First-principles data

Compound; Symmetry; Method; Result
CaPdSi; Pnma, no. 62; r2SCAN meta-GGA; "magnitude of the Pd quadrupole coupling constant 103 MHz; highest pure quadrupole resonance frequency of palladium 29.7 MHz; EFG tensor eigenvalue V_zz for Si 2.08 ×10²¹ V/m²; η of the EFG at Si 0.17"
LaCoGe3; I4mm; r2SCAN meta-GGA; "magnitude of the Co quadrupole coupling constant 30.3 MHz; highest pure quadrupole resonance frequency of cobalt 6.48 MHz"
BaSrGaGe; Amm2, no. 38; r2SCAN meta-GGA; "magnitude of the Sr quadrupole coupling constant 23.8 MHz; highest pure quadrupole resonance frequency of strontium 3.89 MHz; EFG tensor eigenvalue V_zz for Ga -2.61 ×10²¹ V/m²; η of the EFG at Ga 0.18; magnitude of the Ga quadrupole coupling constant 10.8 MHz; highest pure quadrupole resonance frequency of gallium 5.42 MHz"
Y(CN2)F; Cmcm; r2SCAN meta-GGA; "magnitude of the N quadrupole coupling constant 0.698 MHz; highest pure quadrupole resonance frequency of nitrogen 0.585 MHz; EFG tensor eigenvalue V_zz for F -5.56 ×10²¹ V/m²; η of the EFG at F 0.10"